Within TM, the tetragonal In1 Sc3 Zn2(1 0 1) surface [P4/mmm, No. 123] (9.5 Å thick) (remark: doubtful: it includes the strain energy of another functional's geometry) is found to have a surface formation energy of 1.70 J m⁻².
the monoclinic ordered In$_{0.5}$Al$_{0.5}$S(1 1 0) surface [C2/m, No. 12] (10.1 Å thick) was studied in PBEsol, where its surface formation energy equals 0.58 J m⁻².
Within MS-B86bl, the (100) surface of NbNiSi [P4/nmm] (8.8 Å film) (remark: doubtful: it includes the strain energy of another functional's geometry) is found to have a surface formation energy of 2.83 J m⁻².
the orthorhombic Ir5 Ta1(1 0 0) surface [Cmmm, No. 65] (3.9 Å thick) was studied in MACE-MPA-0 (machine-learned potential), where its surface formation energy equals 2.71 J m⁻².
Within HISS+SOC, the tetragonal Ag1 Au1 Hf1(1 0 0) surface [P4/nmm, No. 129] (8.6 Å thick) (remark: doubtful: it includes the strain energy of another functional's geometry) is found to have a surface formation energy of 1.70 J m⁻².
the tetragonal In1 P1(0 0 1) surface [P4$_2$/mnm, No. 136] (10.4 Å thick) was studied in PET-MAD-S 1.6 (machine-learned potential), where its surface formation energy equals 0.71 J m⁻². Measurements on In1 P1 (F-43m) find a surface energy of 0.86 J/m² (single crystal, (110) face, indentation bend fracture).
the rhombohedral In2 Te3(0001) surface [R$\bar{3}$c, No. 167] (6.7 Å thick) was studied in r2SCAN+D3(BJ) (remark: doubtful: it includes the strain energy of another functional's geometry), where its surface formation energy equals 0.22 J m⁻².
Within PBEsol, the orthorhombic Ga3 Y4 Zn1(0 1 0) surface [Imm2, No. 44] (8.6 Å thick) is found to have a surface formation energy of 1.37 J m⁻².
Within vdW-DF2, the orthorhombic Au1 S2 Sc1 Se1 Sn1(0 1 0) surface [Cmcm, No. 63] (21.0 Å thick) (remark: doubtful: it includes the strain energy of another functional's geometry) is found to have a surface formation energy of 0.26 J m⁻².
The (100) surface of CaRuNiGa2 [I-4m2] (4.1 Å film) was studied in HSE06 (remark: doubtful: it includes the strain energy of another functional's geometry), where its surface formation energy equals 1.38 J m⁻².
the cubic Al1 Co2 Mn1(1 1 0) surface [Fm$\bar{3}$m, No. 225] (6.0 Å thick) was studied in HSE06 (remark: doubtful: it includes the strain energy of another functional's geometry), where its surface formation energy equals 1.78 J m⁻².
Within BEEF-vdW, the tetragonal Al1 Cu1 Ga1(1 0 0) surface [P4/nmm, No. 129] (10.2 Å thick) (remark: doubtful: it includes the strain energy of another functional's geometry) is found to have a surface formation energy of 1.01 J m⁻².
the trigonal Cs1 F6 Hg1 Na1(11$\bar{2}$0) surface [P312, No. 149] (5.9 Å thick) was studied in vdW-DF3-opt2 (remark: doubtful: it includes the strain energy of another functional's geometry), where its surface formation energy equals 0.34 J m⁻².
the orthorhombic Au1 La1 S2(0 0 1) surface [Pmma, No. 51] (17.3 Å thick) was studied in r2SCAN, where its surface formation energy equals 0.32 J m⁻².
the tetragonal Br5 Ni1 Rb2(1 0 0) surface [I4mm, No. 107] (11.1 Å thick) was studied in HISS (remark: doubtful: it includes the strain energy of another functional's geometry), where its surface formation energy equals 0.10 J m⁻².
Within PET-OMAD-S (machine-learned potential), the orthorhombic Rh1 Sn4(1 1 0) surface [Ccce, No. 68] (5.5 Å thick) (remark: doubtful) is found to have a surface formation energy of 0.54 J m⁻².